Computed values

| Formula | Case | Functional | Remark | Segregation energy from a substitutional site in bulk Mo (negative if bound) (most stable site) [eV] |
|---|---|---|---|---|
| tungsten at the Σ3 (110) twist boundary in body-centered cubic molybdenum | A = 0.84 nm² per solute | DFT (PBEsol) | the same calculation in r2SCAN missed its lab check | 0.01 |